Calculated properties

We ran r2SCAN shifted to the HSE06 gap on CaAlF5 (Immm) and found that its E_onset (direct absorption, α = 1/μm) is 9.85 eV, its calculated excess of the optical onset over the energy gap is 0.39 eV, its E_onset (direct absorption, α = 10/μm) is 10.86 eV, its direct absorption coefficient at 589 nm is 0.00 per μm and its ideal solar cell efficiency for a 0.5 μm thick absorber with direct absorption only is 0.0 %.
When wolframite-type TaGaO4 is calculated with r2SCAN shifted to the HSE06 gap, the E_onset (direct absorption, α = 1/μm) is 5.42 eV, the calculated excess of the optical onset over the energy gap is 0.25 eV, the E_onset (direct absorption, α = 10/μm) is 5.78 eV, the direct absorption coefficient at 589 nm is 0.00 per μm and the ideal solar cell efficiency for a 0.5 μm thick absorber with direct absorption only is 0.0 %.
When Na2OHCl (P21/m) is calculated with r2SCAN shifted to the HSE06 gap, the E_onset (direct absorption, α = 1/μm) is 5.74 eV, the calculated excess of the optical onset over the energy gap is 0.09 eV, the E_onset (direct absorption, α = 10/μm) is 6.89 eV, the direct absorption coefficient at 589 nm is 0.00 per μm and the ideal solar cell efficiency for a 0.5 μm thick absorber with direct absorption only is 0.0 %.
We ran r2SCAN shifted to the HSE06 gap on PrScTeO6 (P-31c) (remark: 4f levels left out) and found that its E_onset (direct absorption, α = 1/μm) is 5.62 eV, its calculated excess of the optical onset over the energy gap is 0.36 eV, its E_onset (direct absorption, α = 10/μm) is 5.90 eV, its direct absorption coefficient at 589 nm is 0.00 per μm and its ideal solar cell efficiency for a 0.5 μm thick absorber with direct absorption only is 0.0 %.
When Hf2MnSr3O9 (P-3m1) is calculated with r2SCAN+U shifted to the HSE06 gap, the E_onset (direct absorption, α = 1/μm) is 4.37 eV, the calculated excess of the optical onset over the energy gap is 0.37 eV, the E_onset (direct absorption, α = 10/μm) is 4.48 eV, the direct absorption coefficient at 589 nm is 0.00 per μm and the ideal solar cell efficiency for a 0.5 μm thick absorber with direct absorption only is 0.0 %.
We ran r2SCAN+rVV10 shifted to the HSE06 gap on ZrGeCl6 (C2/m) and found that its E_onset (direct absorption, α = 1/μm) is 3.35 eV, its calculated excess of the optical onset over the energy gap is 0.09 eV, its E_onset (direct absorption, α = 10/μm) is 3.38 eV, its direct absorption coefficient at 589 nm is 0.00 per μm and its ideal solar cell efficiency for a 0.5 μm thick absorber with direct absorption only is 1.9 %.
When BSe (R-3m) is calculated with r2SCAN+rVV10 shifted to the HSE06 gap, the E_onset (direct absorption, α = 1/μm) is 3.94 eV, the calculated excess of the optical onset over the energy gap is 1.29 eV, the E_onset (direct absorption, α = 10/μm) is 4.18 eV, the direct absorption coefficient at 589 nm is 0.00 per μm and the ideal solar cell efficiency for a 0.5 μm thick absorber with direct absorption only is 0.0 %.
When K3Ca2UO6 (C2/m) is calculated with r2SCAN+U shifted to the HSE06 gap, the E_onset (direct absorption, α = 1/μm) is 4.15 eV, the calculated excess of the optical onset over the energy gap is 0.12 eV, the E_onset (direct absorption, α = 10/μm) is 5.82 eV, the direct absorption coefficient at 589 nm is 0.00 per μm and the ideal solar cell efficiency for a 0.5 μm thick absorber with direct absorption only is 0.0 %.